DFT results

TiSn2TaS8 (space group P2/m, #10) by HSEsol -> mean density of states in a window of roughly ±0.4 eV centred on E_F 0.157 states/eV per atom